DFT results

r2SCAN predicts that LaAuZn in Pnma has a reflectance (450 nm) of 50 %, a reflectance (550 nm) of 59 %, a reflectance (633 nm) of 65 % and a reflectance (650 nm) of 66 %.
r2SCAN predicts that Mg2Ag9Sn in P4/mmm has a reflectance (450 nm) of 61 %, a reflectance (550 nm) of 74 %, a reflectance (633 nm) of 82 % and a reflectance (650 nm) of 84 %.
r2SCAN gives Y2MgIn in Fm-3m a reflectance (450 nm) of 55 %, a reflectance (550 nm) of 53 %, a reflectance (633 nm) of 56 % and a reflectance (650 nm) of 55 %.
r2SCAN gives TaNiZn in P-62m a reflectance (450 nm) of 55 %, a reflectance (550 nm) of 55 %, a reflectance (633 nm) of 55 % and a reflectance (650 nm) of 55 %.